DFT results

According to PBEsol, the neutral antimony vacancy (V_Sb) (site 2 of 2) in ordered InAs₀.₂Sb₀.₈ (C2/m) (30-atom cell) has a near-Fermi-level density of states (DOS, window half-width ≈ 0.4 eV) of 0.522 states/eV per atom.

According to SevenNet-l3i5 (machine-learned potential), the neutral nickel vacancy (V_Ni) (site 2 of 3) in Ni₃PtFe₄ (Pmma) (32-atom cell, from the pure elements) (remark: doubtful: it relaxed to a cell whose proportions differ from the given one's by over 8%) has a defect formation enthalpy ΔHf of 1.8 eV.

According to TM, neutral selenium on the lead site (Se_Pb) (site 2 of 5) in Sn₃Pb₅SSe₇ (Pm) (32-atom cell, from the pure elements) (remark: doubtful: it includes the strain energy of another functional's geometry) has a defect formation enthalpy ΔHf of 1.9 eV.

At the r2SCAN+D4 level, the (100) surface plane of InAg₂Sr₂ (C2/c) (20.5 Å film) shows a near-Fermi-level density of states (DOS, window half-width ≈ 0.2 eV) of 0.554 states/eV per atom.

At the r2SCAN level, a neutral Ti interstitial in Ti6PtSn2 (P-62m) (27-atom cell) shows a largest displacement magnitude among host-lattice atoms of 0.474 Å.

According to r2SCAN, chromium substituting for manganese (Cr_Mn) in MnLiCsTe₂ (I-4m2) (1 in 5) (remark: not the ground state) has an a-axis lattice constant of 4.647 Å, a length of lattice vector c of 15.36 Å, a ⟨d⟩ from the doped site to its 4 NNs of 2.779 Å and a relative variation of the volume per atom of 0.156 %.

At the HSE06 level, Na substituting for Rh in Ti2Rh (I4/mmm) (1 in 9) shows a near-Fermi-level density of states (DOS, window half-width ≈ 0.4 eV) of 0.435 states/eV per atom.

At the HSE12s level, a slab cut parallel to the (0001) plane of Sn₂V (about 7 Å thick, with Pb for the outermost Sn) shows a largest on-site spin moment of 3.142 μB.

At the PBEsol level, GdCoPb2Si (Fmm2) shows a near-Fermi-level density of states (DOS, window half-width ≈ 0.4 eV) of 1.259 states/eV per atom, a spin polarisation of the electronic states near the Fermi level of -68.40 %, a G_Hill of 31.80 GPa, a polycrystalline Young's modulus (Hill) of 84.30 GPa, a largest on-site spin moment of 6.929 μB and an excess enthalpy over a mechanical mixture of I4mm GdCoSi₃ and I4mm GdCoPb₃ of 124.2 meV/atom.

At the TASK level, sulfur substituting for oxygen (S_O) in IrBa₂O₄ (P4/mmm) (1 in 16) (remark: not the ground state) shows a total magnetization of the cell of 12 μB and a largest on-site spin moment of 1.756 μB.

At the r2SCAN+SOC level, AlPd₅Mg₂ (Pbam) shows a near-Fermi-level density of states (DOS, window half-width ≈ 0.4 eV) of 0.223 states/eV per atom.

According to r2SCAN, the (110) surface plane of Zr₄N (Cmce) (8.4 Å film) has an average nearest-neighbor distance of 2.194 Å, a height difference between the highest and lowest nuclei in the film of 6.886 Å and a closest atom–atom distance of 2.069 Å.

At the r2SCAN level, the (11-20) surface plane of IrMgSrO₆ (P312) (10.4 Å film) shows an E_vac − E_VBM of 5.4 eV.

According to PBEsol, the (010) surface plane of FeSeS (P2₁/c) (11.0 Å film) has an E_vac − E_VBM of 5.0 eV.

According to r2SCAN+rVV10, the (11-20) surface of Mg2Cd2S3Te (R3m) (8.4 Å film) has an electron affinity χ of 3.8 eV.

At the optB88-vdW level, a neutral Mo vacancy (site 4 of 4) in Mo4STe7 (P1) (24-atom cell, from the pure elements) (remark: doubtful: it includes the strain energy of another functional's geometry) shows a defect formation enthalpy ΔHf of 2.5 eV.

According to r2SCAN, arsenic substituting for phosphorus (As_P) (8-fold site) in HgSr₂P₂ (Cmc2₁) (1 in 12) has a computed max. energy gap near EF of 0.676 eV and a computed energy of the lowest unoccupied state relative to the highest occupied state of 0.676 eV.

At the SevenNet-l3i5 (machine-learned potential) level, arsenic substituting for nitrogen (As_N) (site 8 of 8) in Ga₄In₃ScN₈ (Pm) (1 in 16) shows an energy of substitution of 1.5 eV.

At the PBEsol level, Mo3Cr4 (I4/mmm) (remark: without LO-TO splitting) shows a maximum zone-center phonon frequency (no LO-TO splitting) of 309 cm-1.

According to r2SCAN+rVV10, HgZn4STe4 (R3m) (remark: doubtful: the gap is so narrow that the bands may be inverted) has an average electron effective mass of 0.07 m_0.

According to HSE06, the (100) surface plane of SnIn₅Au₃ (Imm2) (9.2 Å film) (remark: doubtful: it includes the strain energy of another functional's geometry) has a specific surface energy of 0.6 J m-2.

At the PBEsol level, GaInTeS₅ (P1) (remark: doubtful: it relaxed to a cell whose proportions differ from the given one's by over 8%) shows an average electron effective mass of 0.86 m_0.

According to HSE12s, the (010) surface plane of Ga₂Ir₃La₃ (Cmcm) (11.8 Å film) (remark: doubtful: it includes the strain energy of another functional's geometry) has a specific surface energy of 0.9 J m-2.

According to LDA, lead substituting for tin (Pb_Sn) (4-fold site) in Sn₃GaRh₄Ca₂ (C222) (1 in 9) has a near-Fermi-level density of states (DOS, window half-width ≈ 0.4 eV) of 0.510 states/eV per atom.

According to r2SCAN+D3(BJ), As substituting for Se (site 1 of 3) in MoSSe (P3m1) (16.7% As) has an a-axis lattice constant of 3.230 Å, a length of lattice vector c of 18.77 Å, a ⟨d⟩ from the doped site to its 3 NNs of 2.553 Å and a relative variation of the volume per atom of -1.318 %.

According to PBEsol, Rh₂W (P2₁/m) has a near-Fermi-level density of states (DOS, window half-width ≈ 0.4 eV) of 0.708 states/eV per atom.

According to HSE06, the neutral cesium vacancy (V_Cs) in PdCs₂H₂ (Pnnm) (30-atom cell, from the pure elements) (remark: doubtful: it includes the strain energy of another functional's geometry) has a defect formation enthalpy ΔHf of 2.7 eV.

According to r2SCAN, VNi2Si3 (R3m) has a near-Fermi-level density of states (DOS, window half-width ≈ 0.4 eV) of 0.502 states/eV per atom.

According to PBEsol, the (100) surface plane of AgTbTe₂ (P-42₁m) (6.9 Å film) (remark: not the ground state) has a specific surface energy of 0.4 J m-2.

At the HSE06 level, a neutral H interstitial in RaGa2SiSe6 (P1) (30-atom cell) shows a computed energy of the lowest unoccupied state relative to the highest occupied state of 1.414 eV, a total magnetization of the cell of 1 μB and a largest on-site spin moment of 0.337 μB.

At the HLE16 level, Ag₃PO₄ (R3c) shows an optical transition energy (median) of 10.75 eV.

At the r2SCAN level, the neutral palladium vacancy (V_Pd) (site 1 of 3) in Pd₄Sr₂GeAs₃ (P-4m2) (30-atom cell, from the pure elements) shows a defect formation enthalpy ΔHf of 1.1 eV.